InAl$_{4}$SbAs$_{4}$ in R3m, #160, -1% biaxial strain in the (11-20) plane / PET-OMAD-S (machine-learned potential) / lowest optical phonon frequency at Γ (imaginary shown as negative): 35.04 cm-1
PdF$_{4}$ in Fdd2, #43 / DFT (PBEsol) / lowest optical phonon frequency at Γ (imaginary shown as negative): 34.89 cm-1